## amorphous In-Ga-Zn-O (In:Ga:Zn = 2:3:1), O atom (bonded to 1 In, 1 Ga and 1 Zn at 1.84 to 2.07 Å), quenched, defect-free, sample ID 8
HSE06 on r2SCAN geometries results
remark: such values missed their lab check; a learned potential made the glass
¹⁷O quadrupole coupling constant (C_Q): 5.86 MHz

## (110)-oriented CuBr surface, reaction Cu(CO)2* + Br* → Cu vacancy + CuBr(CO)2(g) at a top Cu atom (originally bonded to 3 Br), surface unit cell of 1.78 nm²
r2SCAN+rVV10 results
remark: not checked against measurements; a state may be metastable; the whole slab distorted, so it may not be the real surface
ΔE_des of the etch product: 1.94 eV

## hydroxylated α-Al2O3(0001) with 15.3 bridging OH per nm², reaction O-GaEt2* + H2O → O-GaEt(OH)* + C2H6 (co-reactant's ligand exchange; following O-H* + GaEt3 → O-GaEt2* + C2H6; the grafted Ga is bonded to one O and one OH of the surface), 1.37 nm² surface cell
rev-vdW-DF2//r2SCAN+rVV10 results
remark: not checked against measurements
reaction energy after byproduct desorption, relative to the separated reactants: -1.13 eV
reaction energy from isolated reactants to adsorbed products (before desorption): -1.34 eV
desorption energy E_des of the gaseous product: 0.22 eV

## hydrogen-terminated germanium (111) with one hydrogen atom on every surface atom, gain peak (mostly the antisymmetric deformation of CH3 bonded to Si) in the infrared difference spectrum (after less before, reacting groups only, field normal to the surface, 20 cm-1 line width) of the step Ge-H* + SiMe3(NMe2) → Ge-SiMe3* + HNMe2, 1.2 nm² supercell
r2SCAN+rVV10 results
remark: not checked against measurements; the product may have lower forms
increase in infrared intensity per cell (equivalent single line of the same height): 3.6 km/mol

## dissociation of surface-bound SiI3N(C(CH3)(NCH3))(CH3) into surface-bound SiI2N(C(CH3)(NCH3))(CH3) and I on Ni/Si-terminated NiSi(010) (axes b < a < c)
r2SCAN+rVV10//rev-vdW-DF2 results
remark: the same calculation in rev-vdW-DF2 missed its lab check
transition-state energy referenced to the vapor-phase reactant: -2.00 eV

## orthorhombic iridium monosilicide in Pnma, point defect Nb_{i}
PBEsol on r2SCAN geometries results
remark: not checked against measurements; it pushes an atom of Ir off its site
E_sol(Nb) vs. bulk Nb: 2.42 eV

## Al2O3/GaN(0001), O atom (bonded to 3 Al at 1.84 to 1.95 Å; 2.7 Å from the defect's centre; 3.2 Å into the amorphous Al2O3 from the interface at the Ga face (0001) of GaN) at an O vacancy (charge +2; 1.1 Å into the amorphous Al2O3 from the interface at the Ga face (0001) of GaN) in a stack
HSE06 ΔSCF results
remark: atoms' shifts narrowly missed their lab check; one small model of the interface; the glass has partly ordered; includes a wider rearrangement of the stack
O 1s core-level shift (CLS) referenced to the same atom in the defect-free cell: 0.74 eV

## gas-phase reaction of Ru(CH2CHCHCH2)(CO)2 with CH3CH2I giving the oxidative-addition product Ru(CH2CHCHCH2)(C2H5)I(CO)2
ωB97X-D3(BJ) results
Ru partial charge in the first reactant (Hirshfeld scheme): 0.31 e
second reactant's reacting C–I bond length: 2.13 Å
Mayer bond order of the second reactant's reacting carbon–iodine bond: 1.03
second reactant's Hirshfeld charge on the reaction-site carbon atom: -0.08 e